Computed values

[DD-PBE0 on HSE06 geometries] Si (silicon), complex formed by F in an interstitial position and substitutional Zn, charge 0, spin 1/2, about Cs symmetry, nucleus: Si with 4 Si at 2.35 to 2.36 Å, 3.68 Å from the atom with the most spin (remark: the isotropic part lacks core polarization): isotropic hyperfine interaction with the ²⁹Si nucleus = -19.9 MHz, A_dip(²⁹Si) (A∥ = A_iso + 2A_dip) = -5.70 MHz